Simulation summary

[PBEsol+D3(BJ)] MgHg2Te3 (space group P3m1), neutral missing magnesium atom (site 1 of 2), 48-atom simulation cell: M_tot per cell = 0.032 μ_B, largest on-site spin moment = 0.003 μ_B
[DFT-LDA] Sc2GaAl2N5 (space group R3m), mercury at the aluminum position (site 2 of 2), 1 in every 8 substituted (remark: doubtful): M_tot per cell = 0.374 μ_B, largest on-site spin moment = 0.049 μ_B
[r2SCAN+D3(BJ)] RhTeBr, sulfur at the bromine position in a sheet, 1 in every 12 substituted: M_tot per cell = 1 μ_B, largest on-site spin moment = 0.286 μ_B
[PBEsol+SOC] Tl2ZrF6 (space group P-3m1), Cd substituting for Tl, 1 in 6: M_tot per cell = 0.998 μ_B, largest on-site spin moment = 0.367 μ_B, largest absolute orbital contribution to an atom's magnetic moment = 0.001 μ_B